Task: estimate the r²SCAN result for a substitutional phosphorus impurity in hexagonal Ru (P63/mmc, No. 194) (periodic simulation cell of 96 sites).
Answer: intermediate principal component of the force-dipole tensor -2.8 eV and largest eigenvalue of the elastic dipole tensor -2.5 eV

Task: estimate the RPBE//rev-vdW-DF2 result for Ir(CH2CHCH2)(CO)3* dissociation into Ir(CH2CHCH2)(CO)2* and CO* on Ir(211) with 2.2 preadsorbed CH2CHCH2 per nm² (slab cell with a surface area of 1.82 nm²) (remark: it may split as it lands).
Answer: forward activation barrier from the adsorbed reactant 0.73 eV

Q: What does r2SCAN+rVV10 give for a surface Hf atom (bonded to 4 O and 4 F; 2.4 Å below the adsorbate-free surface's top heavy atom; one of 3 alike) beside intact adsorbed Ta(NMe2)5 on fluorinated monoclinic HfO2(-111), with 18.3 F per nm² (coverage 0.76 per nm²) (remark: the surface is metastable, as it has a lower form; a bond of the surface opens)?
A: The min. Hf-O bond distance is 1.98 angstrom, the maximum Hf–O bond length is 2.26 angstrom, the min. Hf-F bond distance is 2.10 angstrom and the maximum Hf–F bond length is 2.57 angstrom.

Q: What does HSE give for Be on Ga's site next to Hf on Ga's site in β-Ga2O3 (C2/m) (charge +1, spin 1/2, on the Ga site with 4 O at a mean 1.84 Å and the Ga site with 6 O at a mean 2.00 Å, about C1 symmetry, nucleus: Ga with 6 O at 1.91 to 2.11 Å, 2.11 Å from the atom with the most spin)?
A: The ⁶⁹Ga quadrupole coupling constant is 23.1 MHz, the quadrupole asymmetry parameter is 0.12, the net unpaired spin inside the atomic Voronoi polyhedron is -0.006 electrons, the site-projected net spin of s character (PAW sphere) is -0.003 electrons, the p-orbital spin population in the atom's PAW sphere is -0.006 electrons and the d contribution to the site's PAW-sphere spin magnetisation is -0.001 electrons.

Q: What does ωB97X-D3(BJ) give for an intermediate of the gas-phase insertion RhCl3 + GeH2 → Rh(GeH2Cl)Cl2 (singlet, with both the old and the new bonds)?
A: The d(Rh–Cl) for the bond broken by the reaction is 2.52 angstrom, the Mayer bond order of the reaction's scissile Rh–Cl bond is 0.46, the d(Rh–Ge) for the bond formed by the reaction is 2.27 angstrom, the Mayer bond order of the Rh–Ge bond formed in the reaction is 0.97, the d(Ge–Cl) for the bond formed by the reaction is 2.23 angstrom and the Mayer bond order of the Ge–Cl bond formed in the reaction is 0.76.

Task: estimate the ωB97M-V/C-PCM//B3LYP-D4 result for the Ta–O bond-breaking step in the wet etching of Ta2O5 (modeled by the TaO(OH)2-OTaO(OH)2 cluster) by CH3COOH(aq) (with 3 extra explicit water molecules and 1 M etchant, route where the new group first attaches to the metal) (remark: this method missed its lab check; the metal has fewer neighbors than in many solids, so may react far more easily than its film; the metal may hold too few waters; ωB97M-V's barriers on metals are below measured ones; forms with a further bridge, which can be much lower, were left out).
Answer: ΔG‡(25 °C, largest rise from reactants or any earlier minimum) 68.9 kJ/mol and base-10 logarithm of the per-bond Eyring rate in s⁻¹ at 25 °C and an etchant concentration of 1 mol L⁻¹ 0.7

Q: What does r2SCAN ΔSCF on r2SCAN+rVV10 geometries give for a C atom (bonded to 3 H and N; one of 4 alike) of intact adsorbed SiMe2(NMe2)2 on adsorbate-free Cu (100) facet (adsorption density 0.99 nm⁻²) (remark: not checked against measurements)?
A: The initial-state part of the C 1s shift (relative to C bonded to 3 H and N in gaseous SiMe2(NMe2)2, after adding the adsorbate-free surface's work function) is 1.83 eV.

Task: estimate the HSE06 on r2SCAN geometries result for an In atom (with a share of the trapped electrons; neighbours O at 2.12, 2.16, 2.31 and 2.39 Å; nearest metal Zn at 3.13 Å; 1.86 Å from the defect) at an O vacancy (charge 0; the missing O was bonded to 4 In; nearest metals In at 1.9 Å, In at 2.3 Å, In at 2.6 Å, In at 2.6 Å and In at 2.8 Å) in amorphous In-Ga-Zn oxide (In:Ga:Zn = 3:1:1) (remark: such values missed their lab check, which had only other elements; a learned potential made the glass; it may ionize in a larger cell).
Answer: ¹¹⁵In quadrupolar coupling constant C_Q -179 MHz and η (EFG) 0.55

Q: What does r2SCAN on r2SCAN+rVV10 geometries give for a free-standing (001) slab of polar orthorhombic (Pca21) ZrO2 with 6 cation layers (1×2 slab, polar direction c, coverage of 2 OH⁻ (positive face) and 2 H⁺ (negative face) per 53 Å² cell, 1 substitutional Hf per cell on the Zr sublattice in the positive face's first cation plane) (remark: the same calculation in r2SCAN+rVV10 missed its lab check)?
A: The segregation energy from the film's middle (negative if favorable) is 0.018 eV per Hf.

Task: estimate the r²SCAN result for interstitial B in Ti2N (P42/mnm) (another low site, B takes a site of N and pushes that atom out, B next to 6 Ti and 1 N, host N displaced off the lattice sites, 0.18 Å from the nearest ideal N site).
Answer: B Bader charge -2.15 e and boron atomic volume V from Bader partitioning 15.3 Å3

Task: estimate the HSE06 on r2SCAN geometries result for an H atom (of a hydroxyl; nearest O at 0.973 and 2.21 Å; its O has Ga at 1.95 Å (which has 5 O), Ga at 2.06 Å (5 O), In at 2.39 Å (6 O)) at interstitial H (charge +1; as a hydroxyl; nearest metals Ga at 2.3 Å, Ga at 2.4 Å, In at 2.8 Å, Ga at 3.0 Å and Ga at 3.0 Å) in amorphous In-Ga oxide (In:Ga = 1:2) (remark: such values missed their lab check, which had only other elements; a learned potential made the glass).
Answer: C_Q (e²qQ/h) of ²H 0.279 MHz and η (EFG) 0.08

Q: What does optB88-vdW//rev-vdW-DF2 give for the reaction Rh(cod)* + O* → Rh(cyclo[CH2CH2CHCHCH2CHCHCH])* + OH* on Rh(100) (cod: 1,5-cyclooctadiene) (remark: the same calculation in rev-vdW-DF2 missed its lab check)?
A: The Ea relative to separately adsorbed reactants is 1.11 eV.

Task: estimate the r2SCAN with a full core hole result for an O atom (neighbours Zn at 2.02 Å (which has 4 O), In at 2.12 Å (5 O), Zn at 2.16 Å (5 O), In at 2.19 Å (4 O); 2.85 Å from the defect) at an O vacancy (charge 0; the missing O was bonded to 2 In and 1 Zn; nearest metals Zn at 1.6 Å, In at 1.7 Å, In at 1.8 Å, In at 3.3 Å and Zn at 3.6 Å) in amorphous In-Zn oxide (In:Zn = 1:2) (1 eV broadening, energy scale calibrated to ZnO's measured peak) (remark: not checked against measurements; a learned potential made the glass).
Answer: oxygen K-edge photoabsorption cross section at peak 1 of 5 0.63 Mb, absolute height of the 2nd of 5 peaks in the oxygen K-edge absorption spectrum 0.98 Mb, peak absorption cross section σ_peak at the oxygen K edge (3rd peak out of 5) 0.74 Mb, O K-edge NEXAFS peak height (absolute cross section, 4th of 5 peaks) 0.50 Mb and O K-edge NEXAFS peak height (absolute cross section, 5th of 5 peaks) 0.44 Mb

Q: What does r²SCAN give for Zr at the coincidence interface of Ir(111) with Ta-terminated WC-type TaN(0001) (most stable site, one solute atom per 1.02 nm², matched at 16:13 surface cells, rotated by 13.9°, TaN strained by 2.7% and 2.7%) (remark: an idealized interface, with no sites tried inside the TaN)?
A: The shortest Zr-Ir distance from the solute is 2.73 angstrom, the Bader charge of the Zr solute is 1.80 e, the Hirshfeld magnetic moment of the zirconium solute is 0.00 Bohr magnetons and the Voronoi volume of the Zr solute is 15.0 Å3.

Q: What does rev-vdW-DF2//r2SCAN+rVV10 give for a neutral Te atom on Si's site in clean Si(001)-2×1 terminated by a monolayer of As (in-plane supercell area 2.36 nm²) (remark: r2SCAN+rVV10 missed its lab check)?
A: The E_seg(9→2), negative = favourable is -0.86 eV, the layer-9-to-layer-3 segregation energy, inter-row position, negative values favour segregation is -0.12 eV, the E_seg(9→4), site below a dimer row, negative = favourable is 0.28 eV and the segregation energy from layer 9 to layer 6, negative if favorable is -0.01 eV.

Task: estimate the LAK on r2SCAN geometries result for rutile GeO2 (P42/mnm) with Ta at 2.08% of the Ge positions and a dopant density of 7.5 × 10²⁰ /cm³ (periodic neutral impurities, r2SCAN lattice of the undoped host, spin-orbit coupling neglected) (remark: not checked against measurements; dopant states pin the Fermi level, so the carrier count is an estimate).
Answer: impurity scattering potential for electrons (rms matrix element times cell volume) at q = 0.62 Å⁻¹ and 1.07 eV from the conduction band edge 21 eV Å³

Task: estimate the B3LYP-D4/C-PCM result for Zn(OH)(H2O)2–SeH + H3O⁺(aq) (Zn–Se acid hydrolysis, ZnSe cluster model) (1 M etchant, +3 explicit H2O, hydrolytic cleavage) (remark: this method missed its lab check; the metal has fewer neighbors than in many solids, so may react far more easily than its film; the metal may hold too few waters; ωB97M-V's barriers on metals are below measured ones).
Answer: G(top) − G(bottom) at 25 °C for the two points that set the ωB97M-V barrier 62.2 kJ/mol

Task: estimate the r2SCAN with a full core hole result for an O atom (neighbours Ga at 1.83 Å (which has 4 O), Ga at 1.91 Å (4 O), Zn at 1.93 Å (4 O)) in amorphous gallium-zinc oxide (2:1 Ga:Zn) (defect-free, melt-quenched sample 2, broadened by 1 eV, energy scale aligned to the experimental peak of ZnO) (remark: such values missed their lab check; a learned potential made the glass).
Answer: oxygen K-edge XAS onset (0.25 Mb cross-section threshold) 532.54 eV, center of mass of the O K-edge XAS spectrum between 528 and 548 eV 538.58 eV, oxygen K-edge absorption peak energy (1st of 3 peaks) 535.2 eV, O K-edge absorption peak energy (2nd of 3 peaks) 537.9 eV and O K-edge photoabsorption peak location (no. 3 of 3) 540.5 eV

Task: estimate the HSE06-D3(BJ) on r2SCAN+rVV10 geometries result for single S atom on free-standing 1L h-BN with a 21.8° 5–7 tilt grain boundary and B–B bonds (site reached on arriving from below, the relaxed defect's two sides being inequivalent and one designated upper) (remark: the gap may be that of the cell's other boundary).
Answer: calculated occupied–unoccupied gap at the Brillouin-zone centre (96-atom periodic sheet) 3.73 eV

Q: What does GGA-PBEsol give for B substituting for Si at the symmetric Σ3 [1-10] tilt grain boundary with (111) boundary plane in fluorite NiSi2 (areal solute density 1/0.88 nm⁻²) (remark: not checked against measurements)?
A: The solute binding energy at the most stable site relative to a substitutional site in bulk NiSi2, negative if bound is 0.06 eV.

Q: What does binary-encounter-Bethe (BEB) theory on G0W0 levels//ωB97X-D3(BJ) give for gaseous MoS2 (name: molybdenum disulfide) (remark: not checked against measurements)?
A: The total EI cross section (70 eV) is 14.1 Å², the total EI cross section (100 eV) is 13.2 Å², the total EI cross section (200 eV) is 9.89 Å², the total EI cross section (500 eV) is 5.58 Å² and the total EI cross section (1000 eV) is 3.33 Å².

Q: What does r²SCAN give for In-site-doped InN (P63mc, [C]/([C]+[In]) = 6.25%, N_C = 2.0×10²¹ cm⁻³) (q = 0 dopants in a periodic supercell, undoped-host r2SCAN lattice parameters, site symmetry Cs, scalar-relativistic) (remark: the same calculation in HSE06 missed its lab check; the host is distorted throughout the cell)?
A: The m*_opt ∥ c (undoped host, rigid bands, same n) is 0.549 m₀ and the optical effective mass perpendicular to the c axis (undoped host, rigid bands, same electron concentration) is 0.590 m₀.

Task: estimate the r2SCAN on r2SCAN+rVV10 geometries result for intact adsorbed Al(OEt)3 on (101)-oriented α-cristobalite SiO2 with a single-silanol surface concentration of 4.9 × 10¹⁴ cm⁻² (adsorption density 0.61 nm⁻²).
Answer: ΔVL on adsorption with respect to the adsorbate-free substrate -0.19 eV

Q: What does PBEsol on HSE06 geometries give for Au on Si's site next to Sb on Si's site in diamond cubic Si (Fd-3m) (charge -1, spin 1/2, about Cs symmetry, nucleus: Sb with 3 Si at 2.53 Å and 1 Au at 2.64 Å, part of the defect, 2.64 Å from the atom with the most spin)?
A: The CQ(¹²¹Sb) is 234 MHz and the net unpaired spin inside the atomic Voronoi polyhedron is 0.009 electrons.

Task: estimate the optB86b-vdW on r2SCAN geometries result for a hafnium atom occupying a tantalum lattice site in hexagonal TaN (P-6m2, No. 187) (remark: not checked against measurements).
Answer: Hf impurity formation energy, referenced to bulk Hf and bulk Ta -0.36 eV

Task: estimate the RPBE//rev-vdW-DF2 result for H2O adsorbed on the Si/Ti-terminated Ti5Si3(0001) surface (remark: the same calculation in rev-vdW-DF2 missed its lab check on binding energies; the program warned about an electronic state).
Answer: harmonic-oscillator adsorption free energy at 10 Pa, 200 °C 0.58 eV, harmonic-oscillator adsorption free energy at 10 Pa, 300 °C 0.79 eV and harmonic-oscillator adsorption free energy at 10 Pa, 400 °C 1.00 eV

Task: estimate the r2SCAN on HSE06 geometries result for the copper interstitial neighboring a nitrogen atom occupying an oxygen lattice site in α-Al2O3 (R-3c, No. 167) (charge +3, spin 3/2, about C1 symmetry, nucleus: O with 4 Al at 1.90 to 2.12 Å and 1 Cu at 1.91 Å, 2.73 Å from the atom with the most spin) (remark: in a test radical the isotropic part was over 25% off the all-electron value).
Answer: isotropic part of the ¹⁷O hyperfine tensor -16.4 MHz and uniaxial hyperfine constant b of the oxygen-17 nucleus (A∥ = a + 2b) -10.8 MHz

Task: estimate the GGA-PBEsol result for the band of the W-F stretch of F bonded to W (one mode per cell) at the reacting site after the step WF4* → WF3* + F* (earlier: WF6 dissociates at its bond to F, then the fragment gives F to the face) on bare Mo(110) (1.1 nm² cell) (remark: the product may have lower forms).
Answer: average length of the bonds undergoing the stretching vibration 1.897 angstrom

Q: What does optB88-vdW//rev-vdW-DF2 give for the reaction Al(acac)I* → Al(acac)* + I* on Al-terminated Ni2Al3(10-11) (acac: acetylacetonate) (remark: the same calculation in rev-vdW-DF2 missed its lab check; the saddle is mainly another motion than the bond's breaking)?
A: The forward activation barrier from the adsorbed reactant is 0.56 eV.

Task: estimate the r²SCAN result for cleavage along a (111) plane doped with Fe at Co sites in cubic CoSi2 (Fm-3m, No. 225) (fluorite prototype, 2.05 Fe/nm² or 1 per 4 primitive cells in the plane, uncharged cell, cleavage between planes with d = 1.53 Å, Si outermost on both fracture surfaces, Fe on the surface once the cleaved slab is relaxed).
Answer: work function Φ (of the face with Fe) 5.16 eV

Task: estimate the rev-vdW-DF2 result for Zr in place of one W atom 1.2 Å below the Si-terminated tetragonal WSi2(112) surface (remark: this method missed its lab check on pure metals).
Answer: Zr-for-W substitution energy vs. solid zirconium and tungsten -0.46 eV and segregation energy relative to the equivalent site 5.1 Å below the surface (negative if this site is favored) -0.74 eV

Task: estimate the ωB97X-D3(BJ) result for the gas-phase adduct of TaCl5 with PH3 preceding protonolysis to Ta(PH2)Cl4 and HCl (singlet state).
Answer: relative entropy at 298 K and 1 bar (vs. separated reactants) -145.3 J/(mol K) and net Hirshfeld charge on the first reactant moiety -0.26 e